Formula	Space group	System	Functional	Remark	Result
(100) CoRuSi2 surface	P2_1, monoclinic	9.1 Å film	LDA	doubtful: it includes the strain energy of another functional's geometry	surface energy 2.77 J/m2
PdPtSi	I-4m2, tetragonal	-	vdW-DF-cx	-	density of states within about 0.4 eV of the Fermi level 0.397 states/eV per atom